DFT results

compound; case; functional; remark; result
amorphous In-Ga-Zn oxide (In:Ga:Zn = 4:2:3); "In atom (neighbours O at 2.06, 2.10, 2.11, 2.11 and 2.28 Å; nearest metal Zn at 2.99 Å; 2.26 Å from the defect) at an O vacancy (charge +2; the missing O was bonded to 4 In; nearest metals In at 2.3 Å, In at 2.5 Å, In at 2.6 Å, Zn at 3.2 Å and In at 3.4 Å)"; LAK ΔSCF on r2SCAN geometries; "not checked against measurements; a learned potential made the glass; without the cell's charged background, about 0.2 eV higher per unit of positive charge"; ΔEB(In 3d) with respect to the pristine-film In average -0.10 eV
a-HfO2 (6.7 OH/nm²); Ti atom (bonded to 4 F, and to 2 O of the surface) of intact adsorbed TiF4, coverage 0.84 per nm²; r2SCAN on r2SCAN+rVV10 geometries; "one small patch, and a learned potential made the glass; partly dissociated, with a bond stretched by over 18%; a bond of the surface opens; less sure, as electrons probably drifted into a level that the hole pulls down"; "Bader atomic charge q(Ti) in the core-hole final state, hole charge counted 2.25 e; change in adsorbate Bader electron population from the ground state to the core-hole state (overestimates electron transfer) 0.68"